With PBE, we obtain for a (010) slab of monoclinic zirconia (10.4 Å thick film) a valence band maximum below the vacuum level of 3.5 eV. Calculations on a (001) slab of cadmium chloride (CdCl2) (Pnnm) (7.8 Å thick film) with PBEsol yield a valence band maximum below the vacuum level of 7.7 eV. Calculations on a (100) slab of PbCaB4C4 (I422) (10.8 Å thick film) with HSE06@PBE yield a valence band maximum below the vacuum level of 4.8 eV. With r2SCAN, we obtain for a (110) slab of zincblende cadmium oxide (9.0 Å thick film) a valence band maximum below the vacuum level of 5.8 eV. With PBE0@PBE, we obtain for a (100) slab of yttrium niobate (YNbO4) (P2_1) (15.6 Å thick film) a valence band maximum below the vacuum level of 8.4 eV. Calculations on a 2D slab of CdI2-type magnesium iodide (number of layers: 1) with HSE06@PBE yield a valence band maximum below the vacuum level of 7.0 eV. With WC, we obtain for a (10-10) slab of wurtzite Si0.5Ge0.5 (P6_3mc) (10.3 Å thick hydrogen-passivated film) a valence band maximum below the vacuum level of 4.4 eV. With r2SCAN, we obtain for a 2D slab of aluminum monosulfide (AlS) a valence band maximum below the vacuum level of 6.3 eV. Calculations on the (0001) surface of InCu3O2 (R-3m) (6.5 Å film) with PBEsol yield a valence band maximum below the vacuum level of 4.9 eV. Calculations on the (100) surface of BaFe2P2O8 (P-1) (12.1 Å film) with vdW-DF-C09 yield a valence band maximum below the vacuum level of 4.6 eV. With LDA, we obtain for the (111) surface of diamond cubic Si (Fd-3m) (9.4 Å film, hydrogen-capped) a valence band maximum below the vacuum level of 4.9 eV. With r2SCAN, we obtain for the (010) surface of AlBNAs (Cm) (6.6 Å film) (remark: doubtful: the cells may differ in a second way, such as a distortion that only some of them made, so their differences needn't come from the stated change) a valence band maximum below the vacuum level of 5.2 eV. Experimentally, CaF2 (Fm-3m) has an ionisation energy of 11.96 eV (printed as work function, Fermi energy plus half the gap). With PBE+D3(BJ), we obtain for the (010) surface of CaF2 (Pnma) (5.5 Å film) a valence band maximum below the vacuum level of 8.5 eV. Calculations on a sheet of Sn2GeSe6 (C2/m) (2 layers) with PBE+D3(BJ) yield a valence band maximum below the vacuum level of 5.7 eV. Calculations on the (010) surface of Na6ZnSn2 (C2/m) (5.5 Å film) with r2SCAN yield a valence band maximum below the vacuum level of 2.3 eV. With PBEsol, we obtain for a (110) film of BaTe (about 10 Å thick, with Pb for the outermost Ba) a valence band maximum below the vacuum level of 5.3 eV. Calculations on a sheet of Sn2S3Se (Cm) (1 layer) with HSE06@PBE (remark: doubtful) yield a valence band maximum below the vacuum level of 7.0 eV. With LDA, we obtain for a (100) slab of AlIn2As3 (I-4m2) (8.5 Å thick film) a valence band maximum below the vacuum level of 5.2 eV. With r2SCAN+rVV10, we obtain for a 2D slab of HfSnO3 (R-3) (number of layers: 1) a valence band maximum below the vacuum level of 5.9 eV. Calculations on a (11-20) slab of ordered In0.5Ga0.5P0.5As0.5 (R3m) (8.1 Å thick film) with r2SCAN yield a valence band maximum below the vacuum level of 5.3 eV. With HSE06, we obtain for a (11-20) slab of Al2NP (P3m1) (7.0 Å thick film) a valence band maximum below the vacuum level of 5.8 eV. Calculations on the (100) surface of InGa2N3 (Cmc21) (9.9 Å film) with revPBE+D3(BJ) yield a valence band maximum below the vacuum level of 6.0 eV. With r2SCAN, we obtain for a (10-10)-oriented film of cadmium selenide (CdSe) (~11 Å thick, outermost Se replaced by Te) a valence band maximum below the vacuum level of 5.3 eV. With PBE0@PBE, we obtain for a 2D slab of ordered Sb2Se0.5S2.5 (Cm) (number of layers: 1) (remark: doubtful) a valence band maximum below the vacuum level of 6.1 eV.